Compound; Symmetry; Theory; Average distance from Si to its 12 nearest neighbors [Å]
Ti3Ni3Cd2Si; Amm2; GGA-PBEsol; 2.680